Compound	Symmetry	System	Theory	Remark	Displacement d_max of the most displaced host atom [Å]
trigonal F6InMnV	P312, trigonal	neutral interstitial oxygen, simulation box of 27 atoms	DFT-r2SCAN	-	2.875
rhombohedral BY	R-3m, rhombohedral	neutral yttrium interstitial, simulation box of 28 atoms	DFT-r2SCAN	-	0.177
orthorhombic AgBaS2SeY	Cmcm, orthorhombic	neutral barium interstitial, simulation box of 36 atoms	DFT-r2SCAN	-	1.526
monoclinic B2O5SrZn	C2, monoclinic	neutral zinc interstitial, simulation box of 27 atoms	DFT-r2SCAN	-	1.353
trigonal MgS3Sr2	P-3m1, trigonal	neutral interstitial lithium, simulation box of 24 atoms	DFT-r2SCAN	-	0.246
trigonal HfS6TaZr	P312, trigonal	neutral hafnium interstitial, simulation box of 27 atoms	r2SCAN+D3(BJ)	-	0.082
orthorhombic Al3Au2Hf2RhZr	Amm2, orthorhombic	neutral interstitial hydrogen, simulation box of 36 atoms	DFT-r2SCAN	-	0.072
monoclinic InSr6Zn	C2/m, monoclinic	neutral interstitial hydrogen, simulation box of 32 atoms	DFT-r2SCAN	-	0.193
hexagonal GaNi6Ta	P-6m2, hexagonal	neutral interstitial oxygen, simulation box of 24 atoms	DFT-r2SCAN	-	0.319
trigonal Al2Ga3InN6	P3m1, trigonal	neutral interstitial argon, simulation box of 36 atoms	DFT-r2SCAN	-	1.255
trigonal AsCoO6Sr	P312, trigonal	neutral interstitial fluorine, simulation box of 27 atoms	DFT-HSE06	-	2.588
hexagonal CoLaNi	P-6m2, hexagonal	neutral interstitial hydrogen, simulation box of 24 atoms	DFT-PBEsol	-	0.226
CsFeMo2O8	P-3	neutral Cu interstitial, 36-atom cell	DFT-r2SCAN	not the ground state	0.373
CuCrS2	R3m	neutral Cr interstitial, 28-atom cell	DFT-PBEsol	-	0.531
hexagonal Hf3In3Ti2	P6_3/mcm, hexagonal	neutral interstitial neon, simulation box of 32 atoms	DFT-r2SCAN	-	0.310
hexagonal GaO3Sc	P6_3/mmc, hexagonal	neutral interstitial hydrogen, simulation box of 30 atoms	DFT-PBEsol	-	0.498
monoclinic PtS5Sn3Te3	Cm, monoclinic	neutral interstitial oxygen, simulation box of 24 atoms	rVV10	-	0.629
rhombohedral BiGaGe2Te5	R3m, rhombohedral	neutral bismuth interstitial, simulation box of 36 atoms	r2SCAN+rVV10	-	0.546
orthorhombic AlIn2P3	C222, orthorhombic	neutral phosphorus interstitial, simulation box of 24 atoms	DFT-r2SCAN	-	2.105
monoclinic MgO7Si2Zr	C2, monoclinic	neutral oxygen vacancy (site 2 of 4), simulation box of 33 atoms	DFT-r2SCAN	-	0.809
monoclinic Pd7Si2Sr3	C2/m, monoclinic	neutral strontium interstitial, simulation box of 36 atoms	DFT-PBEsol	-	1.783
spinel MgSc2Se4	-	neutral magnesium interstitial, simulation box of 28 atoms	DFT-r2SCAN	-	1.942
monoclinic FeNa4O3	Cc, monoclinic	neutral oxygen vacancy (site 1 of 3), simulation box of 32 atoms	DFT-PBEsol	-	0.436
orthorhombic Ge3SiSn3	Imm2, orthorhombic	neutral tin vacancy (site 2 of 6), simulation box of 28 atoms	DFT-r2SCAN	-	3.290